Calculated properties

Fe2O(SO4)2 (11-1) (C2/m, monoclinic), terminated by O (out of OS), with O, S (out of OS) and O beneath, from the bulk band edges | HSE | electron affinity (EA) 6.57 eV
PbFCl-type BaClF (101), Cl-terminated, with F beneath, from the bulk band edges | r²SCAN | electron affinity (EA) 1.60 eV
Cu4Ga3AlSe8 (10-1) (P1, triclinic), Cu2GaAlSe4-terminated, with Cu2Ga2Se4 beneath, from the bulk band edges | HSE | electron affinity (EA) 4.19 eV
K2PbNi(NO2)6 (100) (Fm-3, cubic), terminated by 2 O, with a half layer of K and N beneath, from the bulk band edges | r²SCAN+U | electron affinity (EA) 3.80 eV